DFT results

According to PBEsol on HSE06 geometries, a substitutional Sn impurity at the Hf site in zircon-type hafnium orthosilicate (charge -1, spin 1/2, about D2d symmetry, nucleus: Sn with 8 O at 2.20 to 2.40 Å, part of the defect and with the most spin) (remark: this charge is never the stable one; the isotropic part lacks core polarization) has an isotropic ¹¹⁹Sn hyperfine coupling constant A$_{iso}$ of -29963 MHz and an axial component b of the tin-119 hyperfine tensor (A∥ = A$_{iso}$ + 2b) of -4.27 MHz.
At the r²SCAN on HSE06 geometries level, the Zn–Ga complex (Zn$_{Sn}$–Ga$_{Sn}$) in rutile stannic oxide in P4$_{2}$/mnm (charge -2, spin 1/2, about Cs symmetry, nucleus: Sn with 6 O at 2.01 to 2.09 Å, 4.74 Å from the atom with the most spin) (remark: the isotropic part lacks core polarization) shows an isotropic ¹¹⁹Sn hyperfine coupling constant A$_{iso}$ of 25.7 MHz and an axial component b of the tin-119 hyperfine tensor (A∥ = A$_{iso}$ + 2b) of 0.49 MHz.
According to DD-PBE0 on HSE06 geometries, a substitutional Sn impurity at the As site in gallium(III) arsenide (charge 0, spin 1/2, about C1 symmetry, nucleus: Sn with 4 Ga at 2.54 to 2.65 Å, part of the defect and with the most spin) (remark: probably depends on the cell's size; sensitive to the k-mesh; rough, as it's sensitive to the k-mesh; the isotropic part lacks core polarization) has an isotropic ¹¹⁹Sn hyperfine coupling constant A$_{iso}$ of 132 MHz and an axial component b of the tin-119 hyperfine tensor (A∥ = A$_{iso}$ + 2b) of -192 MHz.
At the PBEsol on HSE06 geometries level, Li on Ga's site next to Sn on Ga's site in β-Ga2O3 in C2/m (charge 0, spin 1/2, on the Ga site with 6 O at a mean 2.00 Å and the Ga site with 6 O at a mean 2.00 Å, about C1 symmetry, nucleus: Sn with 6 O at 1.96 to 2.14 Å, part of the defect, 4.79 Å from the atom with the most spin) (remark: the isotropic part lacks core polarization) shows an isotropic ¹¹⁹Sn hyperfine coupling constant A$_{iso}$ of 8.42 MHz and an axial component b of the tin-119 hyperfine tensor (A∥ = A$_{iso}$ + 2b) of -0.33 MHz.